{"formula": "SrLaAuGe", "sg": "F-43m", "xc": "r2SCAN", "interband ε2 (3 eV)": 6.9, "interband ε2 (5 eV)": 6.2}
{"formula": "YNiRuGa2", "sg": "I-4m2", "xc": "r2SCAN", "interband ε2 (3 eV)": 9.5, "interband ε2 (5 eV)": 6.1}
{"formula": "Ni2RuRh2", "sg": "P-3m1", "xc": "r2SCAN", "interband ε2 (0.5 eV)": 184, "interband ε2 (0.75 eV)": 119, "interband ε2 (1 eV)": 91, "interband ε2 (1.25 eV)": 74, "interband ε2 (1.5 eV)": 54, "interband ε2 (2 eV)": 30}
{"formula": "Ba2CuGa5", "sg": "Cmcm", "xc": "r2SCAN", "interband ε2 (3 eV)": 16, "interband ε2 (5 eV)": 5.5}
{"formula": "Lu4NiGa12", "sg": "Im-3m", "xc": "r2SCAN", "interband ε2 (0.5 eV)": 144, "interband ε2 (0.75 eV)": 76, "interband ε2 (1 eV)": 62, "interband ε2 (1.25 eV)": 54, "interband ε2 (1.5 eV)": 40, "interband ε2 (2 eV)": 32}
{"formula": "Hf2Cu2Zn15", "sg": "R-3m", "xc": "r2SCAN", "interband ε2 (0.5 eV)": 92, "interband ε2 (0.75 eV)": 61, "interband ε2 (1 eV)": 38, "interband ε2 (1.25 eV)": 27, "interband ε2 (1.5 eV)": 22, "interband ε2 (2 eV)": 23}
{"formula": "SrPtAuBi2", "sg": "P2_1/m", "xc": "r2SCAN+rVV10", "interband ε2 (3 eV)": 10, "interband ε2 (5 eV)": 6.8}
{"formula": "Ti2Mo2Rh", "sg": "I4/mmm", "xc": "r2SCAN", "interband ε2 (0.5 eV)": 77, "interband ε2 (0.75 eV)": 52, "interband ε2 (1 eV)": 52, "interband ε2 (1.25 eV)": 43, "interband ε2 (1.5 eV)": 41, "interband ε2 (2 eV)": 35}